When ZnO (P42/mnm, tetragonal) is calculated with PBE0@PBE, the calculated smallest direct gap is 3.412 eV. In the lab, ZnO (P63mc) shows a band gap of 3.2 eV (bulk).
We ran MACE-MPA-0 (machine-learned potential) on SrPbHf2O6 (I-42m, tetragonal) and found that its volume is 14.1 Å³/atom.